Computed values

RhCoPt2 in R-3m, (11-20) surface, 8.1 Å film by BEEF-vdW → net magnetic moment μ 0.7 μ_B/atom
Co2Pd2Ni5 in C2/m, (100) surface, 5.1 Å film by PBEsol+SOC → net magnetic moment μ 0.9 μ_B/atom
RhFe2Zr3 in P4/mmm by r²SCAN → net magnetic moment μ 0.2 μ_B/atom
CuNi4 (110) surface in I4/m, d_slab = 11.7 Å by BEEF-vdW → net magnetic moment μ 0.5 μ_B/atom
ordered TiCrAl0.5Ga5.5 in Fmm2 by r²SCAN → net magnetic moment μ 0.3 μ_B/atom
Ga5Co6Hf in Cmmm by HSE06 → net magnetic moment μ 0.5 μ_B/atom
Ni2PtFe (100) surface in I-4m2, d_slab = 5.4 Å by HSE06 → net magnetic moment μ 1.4 μ_B/atom
ZnCrZr2 (110) surface in P4/mmm, d_slab = 4.6 Å by r²SCAN → net magnetic moment μ 0.5 μ_B/atom
Ir8Fe3, (100) surface slab, thickness ≈ 8 Å, indexed as {510} in the underlying cubic cell, Co substituted for the outermost Ir by HSE06 → net magnetic moment μ 1.2 μ_B/atom
MnCo4AgTe2Se6 in R3m by PBEsol → net magnetic moment μ 0.3 μ_B/atom
Ni5Pt4 (110) surface in C2/m, d_slab = 6.7 Å by PBEsol → net magnetic moment μ 0.6 μ_B/atom
NiCo3Ru2 in P3m1 by HSE06 (remark: doubtful: the cells may be in different spin or electronic states, so their differences needn't come from the stated change) → net magnetic moment μ 1.1 μ_B/atom